{"formula": "MgO", "sg": "F-43m", "xc": "hybrid DFT (HSE06)", "remark": "doubtful: it includes the strain energy of another functional's geometry", "E − E_rocksalt [meV per atom]": 131.3}
{"formula": "δ′-niobium(III) nitride", "xc": "PET-OMat-S (machine-learned potential)", "E − E_rocksalt [meV per atom]": -171.0}
{"formula": "alpha-germanium(II) sulfide", "xc": "LAK", "remark": "doubtful: it includes the strain energy of another functional's geometry", "E − E_rocksalt [meV per atom]": -162.0}
{"formula": "zincblende lithium fluoride", "xc": "TPSS", "remark": "doubtful: it includes the strain energy of another functional's geometry", "E − E_rocksalt [meV per atom]": 24.15}
{"formula": "germanium(II) telluride", "sg": "P63/mmc, hexagonal", "xc": "AM05", "remark": "doubtful: it includes the strain energy of another functional's geometry", "E − E_rocksalt [meV per atom]": 56.63}
{"formula": "β-copper monochloride", "xc": "PBE+U", "E − E_rocksalt [meV per atom]": -134.9}
{"formula": "hafnium(III) nitride", "sg": "P-6m2, hexagonal", "xc": "DFT-PBEsol", "remark": "doubtful: it includes the strain energy of another functional's geometry", "E − E_rocksalt [meV per atom]": 398.1}
{"formula": "PbSe", "sg": "Pm-3m", "xc": "DFT (LDA)", "remark": "doubtful: it includes the strain energy of another functional's geometry", "E − E_rocksalt [meV per atom]": 209.7}
{"formula": "wurtzite lithium bromide", "xc": "DFT-PBEsol", "E − E_rocksalt [meV per atom]": 15.24}
{"formula": "KCl", "sg": "F-43m", "xc": "DFT-PBEsol", "remark": "doubtful: it includes the strain energy of another functional's geometry", "E − E_rocksalt [meV per atom]": 135.1}
{"formula": "FeO", "sg": "P42/mmc", "xc": "CHGNet 0.3.0 (machine-learned potential)", "remark": "not the ground state", "E − E_rocksalt [meV per atom]": 136.4}
{"formula": "wurtzite indium monoantimonide", "sg": "P63mc, hexagonal", "case": "hexagonal wurtzite as starting point", "xc": "SevenNet-0 (machine-learned potential)", "E − E_rocksalt [meV per atom]": -104.0}
{"formula": "silver monochloride", "sg": "Pm-3m, cubic", "xc": "GFN1-xTB (tight binding)", "E − E_rocksalt [meV per atom]": 48.65}
{"formula": "cinnabar cadmium(II) telluride", "sg": "P3121, trigonal", "xc": "DFT-PBE", "E − E_rocksalt [meV per atom]": -41.35}
{"formula": "wurtzite aluminium antimonide", "case": "initial space group Cmc21", "xc": "DFT-PBEsol", "E − E_rocksalt [meV per atom]": -148.6}
{"formula": "GeSe", "sg": "Ibam", "xc": "rev-vdW-DF2", "E − E_rocksalt [meV per atom]": 101.1}